When a surface Hf atom (bonded to 4 O, and to O of the adsorbate; 0.8 Å below the adsorbate-free surface's top heavy atom) beside reacted MeOH (split into CH3O (on Hf) and H (on O)) on bare monoclinic HfO2(001) (coverage 0.95 per nm²) is calculated with r²SCAN+rVV10 (remark: the surface is metastable, as it has a lower form; other products may be lower), the shortest bond length Hf-O is 1.93 Å, the longest bond length Hf-O is 2.25 Å and the bond length Hf-O (to the adsorbate) is 1.95 Å.